{"formula": "Al2Ga4NP3As2", "sg": "Pm", "xc": "hybrid DFT (HSE06)", "remark": "doubtful: it includes the strain energy of another functional's geometry", "mixing energy relative to Ga6NP3As2 and Al6NP3As2 in the Pm structure [meV per atom]": 1.112}